When gaseous GaCl2(iPr-amd)⁻ (doublet, anion of: dichloro(N,N'-diisopropylacetamidinato)gallium) is calculated with ωB97X-D3(BJ), the highest Cl Hirshfeld spin population is 0.13 and the Hirshfeld spin population on the N,N'-diisopropylacetamidinato ligand is 0.16.